Crystal & Symmetry & System & Functional & Ballistic conductance per area (across the (111) plane) [×10¹⁵ S/m²] \\
\hline
ZrIrSi & Pnma & r2SCAN structure, axes b < a < c & PBEsol & 0.414 \\